Crystal, Space group, Case, Functional, Remark, Result
δ-MoN, "P6_3mc, No. 186", -1.5% (0001) biaxial strain, revPBE, -, DOS within ~0.4 eV of E_F 0.422 states/eV per atom
Mn2FeTe3, R-3c, -, GGA-PBEsol, -, DOS within ~0.4 eV of E_F 1.096 states/eV per atom; highest spin moment of any atom 2.952 μ_B
Co2Ni3Si10, Immm, "+3% uniaxial strain along [100], other dimensions held", GGA-PBEsol, "doubtful: the average over energy may be far from the value at the Fermi level itself, and can even change the other way", DOS within ~0.4 eV of E_F 0.190 states/eV per atom
monoclinic Mo3Ti3C5, "Cm, No. 8", -, rSCAN, -, DOS within ~0.4 eV of E_F 0.385 states/eV per atom